{"compound": "bare Ru(0001) against ZrO2(-111) (monoclinic, hydroxylated, 4.5 bridging OH per nm²)", "system": "initial uptake of tricarbonyl(2,3-dimethylbutadiene)ruthenium with no inhibitor, precursor at 10 Pa", "method": "transition-state theory on r2SCAN+rVV10 (no better than guessing on published processes)", "remark": "this method missed its lab check on sticking probabilities; first steps on ideal surfaces, not a film's selectivity; the limits are for a further step that takes 1 s or no time; this approach missed its lab check on selectivity; uptake on Ru(0001) may be too high", "lower limit of log10 of the uptake-rate ratio Ru(0001)/ZrO2 at 150 °C": 7.3, "lower limit of log10 of the uptake-rate ratio Ru(0001)/ZrO2 at 250 °C": 7.3, "lower limit of log10 of the uptake-rate ratio Ru(0001)/ZrO2 at 350 °C": 7.3, "upper bound of log_10(r_Ru(0001)/r_ZrO2), r = uptake rate, at 150 °C": 10.9, "upper bound of log_10(r_Ru(0001)/r_ZrO2), r = uptake rate, at 250 °C": 11.2, "upper bound of log_10(r_Ru(0001)/r_ZrO2), r = uptake rate, at 350 °C": 10.3}